DFT results

a 5-atom Co cluster on bare TiN(100), lowest heaped or upright form by r2SCAN+rVV10 -> minimum Co–Co distance within the cluster 2.28 angstrom, d_min to surface N 1.87 angstrom, sum of the Bader charges of the cluster atoms -0.23 e, sum of the Hirshfeld spin moments of the cluster atoms 9.4 Bohr magnetons, adhesion energy from a single-point free-cluster reference at the supported geometry (positive if bound) 7.34 eV